Simulation summary

Task: estimate the PBEsol on HSE06 geometries result for Si on Hf's site in monoclinic HfO2 in P21/c (charge +1, spin 1/2, about C1 symmetry).
Answer: spin population summed over all Hf atoms -0.01 electrons, spin population summed over all O atoms 1.01 electrons and spin population summed over all Si atoms -0.01 electrons